First-principles data

| compound | symmetry | method | result |
|---|---|---|---|
| MgCdZnHgS₄ | I4̄ | PET-OMAD-S (machine-learned potential) | ΔH_f -0.76 eV per atom |
| MnCo2Ga3 | P4/mmm | BEEF-vdW | density of states within about 0.2 eV of the Fermi energy 0.425 states/eV per atom; spin polarization ratio near the Fermi energy -6.57 %; maximum site-projected spin moment 2.376 μB |